With r²SCAN with semicore states, we obtain for an O atom (bonded to 1 In, 1 Ga and 2 Zn at 1.84 to 2.34 Å) in low-density amorphous InGaZnO4 (5.53 g/cm³) (defect-free, quenched sample 2) (remark: such values missed their lab check; a learned potential made the glass) a quadrupole coupling C_Q of ¹⁷O of 3.62 MHz.